We ran BEEF-vdW on Zn substituting for Pd in HfPd in Cmcm (1 in 12) (remark: doubtful: it includes the strain energy of another functional's geometry) and found that its substitution energy is 1.19 eV.